Computed values

non-crystalline In-Ga oxide of metal composition In:Ga = 3:1, In atom (bonded to 5 O; to 6 O without the defect; 3.77 Å from the defect) at an O vacancy holding one H (charge +1; as H on metal; the missing O was bonded to 4 In; nearest metals In at 1.9 Å, In at 2.3 Å, In at 2.6 Å, In at 2.8 Å and In at 3.3 Å) by LAK on r²SCAN geometries (remark: such values missed their lab check, which had only other elements; a learned potential made the glass) → ¹¹⁵In NMR quadrupolar coupling parameter C_Q -181 MHz
amorphous In-Ga-Zn oxide (In:Ga:Zn = 2:1:3), In atom (bonded to 6 O; to 5 O without the defect; 3.39 Å from the defect) at an O vacancy (charge +2; the missing O was bonded to 1 Ga and 2 Zn; nearest metals Zn at 2.0 Å, Ga at 2.4 Å, Zn at 2.7 Å, Zn at 2.8 Å and Ga at 3.3 Å) by LAK on r²SCAN geometries (remark: such values missed their lab check, which had only other elements; a learned potential made the glass; includes a lasting rearrangement of the glass) → ¹¹⁵In NMR quadrupolar coupling parameter C_Q -155 MHz
non-crystalline In-Ga oxide of metal composition In:Ga = 1:2, In atom (bonded to 6 O; 3.08 Å from the defect) at interstitial H (charge -1; as a hydroxyl; nearest metals Ga at 2.4 Å, Ga at 2.4 Å, Ga at 2.5 Å, In at 2.6 Å and Ga at 3.1 Å) by HSE06 on r²SCAN geometries (remark: such values missed their lab check, which had only other elements; a learned potential made the glass; metals trap two of the electrons, and in HSE06 such forms are almost never as stable as charge +1; includes a lasting rearrangement of the glass; the sign means little, as η is near 1) → ¹¹⁵In NMR quadrupolar coupling parameter C_Q 245 MHz
non-crystalline In-Zn oxide of metal composition In:Zn = 1:3, In atom (bonded to 6 O at 2.13 to 2.36 Å), pristine, quenched model 7 by r²SCAN with semicore states (remark: such values missed their lab check, which had only other elements; a learned potential made the glass) → ¹¹⁵In NMR quadrupolar coupling parameter C_Q -114 MHz